KLiU2S5 [I4/mcm]
functional: HSE06
theoretical minimum vertical gap between the valence and conduction bands: 1.85 eV

C18H9BO3 [C2/c]
functional: HSE06
theoretical minimum vertical gap between the valence and conduction bands: 3.50 eV
theoretical fundamental gap including spin–orbit effects: 3.45 eV

YCuSnSe3 [P21/m]
functional: r2SCAN
theoretical minimum vertical gap between the valence and conduction bands: 1.27 eV
theoretical fundamental gap including spin–orbit effects: 1.20 eV

Rb3SbAt [C2/m]
functional: r2SCAN+rVV10
theoretical minimum vertical gap between the valence and conduction bands: 0.64 eV
theoretical fundamental gap including spin–orbit effects: 0.18 eV
theoretical SOC-corrected minimum direct gap: 0.52 eV